Simulation summary

mBEEF run on K2WF6 in P-62m, #189 finished: N(E) within ~0.2 eV of EF = 1.031 states/eV per atom
PBEsol run on ZrIr6Al in P4/mmm, #123, -2% uniaxial deformation along [001] finished: N(E) within ~0.2 eV of EF = 0.808 states/eV per atom, elastic strain energy = 4.212 meV per atom, longitudinal stress in uniaxial tension (+) or compression (−) = -4.741 GPa
OFR2 run on Ni2CoTaO6 in R3, #146 finished: N(E) within ~0.2 eV of EF = 0.497 states/eV per atom, spin polarization ratio near the Fermi energy = -64.39 %, maximum spin magnetic moment on a single atom = 2.751 μ_B
PBEsol run on InCuFe2S4 in I-42m, #121, ε_biax = +1.5% in the (001) plane, all other strains zero finished: N(E) within ~0.2 eV of EF = 0.886 states/eV per atom, maximum spin magnetic moment on a single atom = 2.787 μ_B, elastic strain energy = 3.894 meV per atom, average in-plane stress (tensile positive) = 2.251 GPa
BEEF-vdW run on ScTiPt in P-62m, #189 finished: N(E) within ~0.2 eV of EF = 0.798 states/eV per atom
PBEsol run on Zn2Sn2BiAsSb2 in P1, #1, -1.2% uniaxial deformation along [001] finished: N(E) within ~0.2 eV of EF = 0.041 states/eV per atom, elastic strain energy = 0.888 meV per atom, longitudinal stress in uniaxial tension (+) or compression (−) = -0.748 GPa
LDA run on Ni5Cu in P-6m2, #187, (0001) plane strained biaxially by -1.5% finished: N(E) within ~0.2 eV of EF = 1.566 states/eV per atom, spin polarization ratio near the Fermi energy = -73.35 %, maximum spin magnetic moment on a single atom = 0.605 μ_B, magnetocrystalline anisotropy K per atom (K > 0 for an easy axis) = -0.046 meV per atom, uniaxial magnetocrystalline anisotropy constant Ku (positive for easy axis) = -0.746 MJ/m³, μ_orb of the most magnetic element = 0.039 μ_B
r2SCAN run on η2-AlCu finished: N(E) within ~0.2 eV of EF = 0.197 states/eV per atom
r2SCAN+rVV10 run on Au2PbGa2 in P63/mmc, #194 (remark: doubtful) finished: N(E) within ~0.2 eV of EF = 0.329 states/eV per atom
vdW-DF2 run on Nb2Ni in P4/nmm, #129 finished: N(E) within ~0.2 eV of EF = 0.993 states/eV per atom
LDA run on InMoIr2 in P4/mmm, on the lattice of MgMoIr2 finished: N(E) within ~0.2 eV of EF = 0.454 states/eV per atom, mean carrier speed at the Fermi energy = 6.357 10⁵ m/s
OFR2 run on ZrTe2 in P63mc, #186, +1.2% uniaxial deformation along [11-20] finished: N(E) within ~0.2 eV of EF = 0.277 states/eV per atom
PBEsol run on ZrNb3Fe in R3m, #160 finished: N(E) within ~0.2 eV of EF = 0.935 states/eV per atom
optPBE-vdW run on Cu2In3Sn2 in C2/m, #12 finished: N(E) within ~0.2 eV of EF = 0.429 states/eV per atom
rev-vdW-DF2 run on HgO in P63mc, #186 finished: N(E) within ~0.2 eV of EF = 0.088 states/eV per atom
r2SCAN run on TaVMo in Imma, #74, strained +1.2% in shear between [010] and [001] finished: N(E) within ~0.2 eV of EF = 0.447 states/eV per atom, elastic strain energy = 0.583 meV per atom, stress in shear = 0.982 GPa
HSE06 run on MgLa2 in I4/mmm, #139, 6 GPa finished: N(E) within ~0.2 eV of EF = 0.742 states/eV per atom, mean carrier speed at the Fermi energy = 5.677 10⁵ m/s
r2SCAN+SOC run on Hf3Pb2 in P4/mbm, #127 finished: N(E) within ~0.2 eV of EF = 0.657 states/eV per atom
PBEsol run on Ru4Ni5 in I4/m, #87 finished: N(E) within ~0.2 eV of EF = 1.595 states/eV per atom, spin polarization ratio near the Fermi energy = -19.88 %, maximum spin magnetic moment on a single atom = 0.468 μ_B
optB88-vdW run on Mg4ZnGa in P4/mmm, #123, +1.5% uniaxial deformation along [100] finished: N(E) within ~0.2 eV of EF = 0.371 states/eV per atom
LAK run on MgBi2N in P63/mmc, #194 (remark: doubtful) finished: N(E) within ~0.2 eV of EF = 0.372 states/eV per atom
MS-PBEl run on RhCu2Al4 in Cmmm, #65, (001) plane strained biaxially by +1% finished: N(E) within ~0.2 eV of EF = 0.238 states/eV per atom
AM05 run on MgLaPd in C2/m, #12, 2 GPa finished: N(E) within ~0.2 eV of EF = 0.829 states/eV per atom
PBEsol run on SrMg2Ag in Cmcm, #63 (remark: doubtful: the k-mesh, or the interpolation on it, may be too coarse) finished: N(E) within ~0.2 eV of EF = 0.549 states/eV per atom
PBEsol run on Ag2TlFeS4 in I-4, #82 finished: N(E) within ~0.2 eV of EF = 0.489 states/eV per atom, spin polarization ratio near the Fermi energy = 11.25 %, maximum spin magnetic moment on a single atom = 2.977 μ_B
LDA run on ordered TiIn0.5Al0.5 in P4/mmm, #123, ε_biax = +1.6% in the (100) plane, all other strains zero finished: N(E) within ~0.2 eV of EF = 0.827 states/eV per atom, mean carrier speed at the Fermi energy = 3.138 10⁵ m/s, elastic strain energy = 7.438 meV per atom, average in-plane stress (tensile positive) = 4.269 GPa
r2SCAN+SOC run on Sr2LiAgIn4Si2 in Amm2, #38 finished: N(E) within ~0.2 eV of EF = 0.197 states/eV per atom
vdW-DF2 run on Rh2Au in P-3m1, #164 finished: N(E) within ~0.2 eV of EF = 1.328 states/eV per atom, mean carrier speed at the Fermi energy = 3.540 10⁵ m/s
HSE06 run on Hf2Ge in I4/mcm, #140 finished: N(E) within ~0.2 eV of EF = 0.344 states/eV per atom
HSE06 run on Ga2AlAs3 in F222, #22 finished: N(E) within ~0.2 eV of EF = 0.295 states/eV per atom
r2SCAN run on SrMoF6 in C2/m, #12 finished: N(E) within ~0.2 eV of EF = 0.690 states/eV per atom, spin polarization ratio near the Fermi energy = 100 %, maximum spin magnetic moment on a single atom = 1.732 μ_B
r2SCAN-L run on Ag2CeN2 in P-3m1, #164, (0001) plane strained biaxially by +1.2% finished: N(E) within ~0.2 eV of EF = 0.132 states/eV per atom, elastic strain energy = 1.871 meV per atom, average in-plane stress (tensile positive) = 2.057 GPa